Calculated properties

Within HISS, Ti on Si's site near the interface of SiO2 on Si(001) (model 3) (1.6 Å into the amorphous SiO2 from interface 2, at a site bonded to 4 O, Fermi level at the VBM of Si, against hcp Ti and Si) (remark: one site in one model; a hybrid's energy for a metal is a doubtful reference; not checked against measurements) is found to have a formation energy (charge 0) of -0.76 eV.
Within HSE06, Ga vacancy point defect near the junction of InP(001) and In0.5Ga0.5As lattice-coherent with it in the plane (8.1 Å into the In0.5Ga0.5As from interface 1, at a site bonded to 4 As, Fermi level at the VBM of In0.5Ga0.5As, against α-Ga) (remark: one site in one model; a hybrid's energy for a metal is a doubtful reference; not checked against measurements) is found to have a formation energy (charge -2) of 4.35 eV and a formation energy (charge -3) of 4.88 eV.
OH on Rh(211) in the presence of preadsorbed EtCp (1.7 ligands/nm²) (slab area 1.78 × 10⁻¹⁴ cm² per cell) was studied in r2SCAN+rVV10//rev-vdW-DF2 (remark: the same calculation in rev-vdW-DF2 missed its lab check on clean surfaces; the slab's lower magnetic state isn't used), where its formation energy (against H2O(g) and H2(g)) equals -0.69 eV.
Within DD-PBE0, F on O's site in amorphous Ga-Zn oxide (Ga:Zn = 1:1) (at an O site originally bonded to Ga at 1.86 Å, Ga at 1.87 Å, Zn at 1.93 Å, Fermi level at the conduction band minimum, against ½F2 and ½O2) (remark: a learned potential made the glass; not checked against measurements; one site in one model; includes a lasting rearrangement of the glass) is found to have a formation energy (charge -1) of -0.99 eV.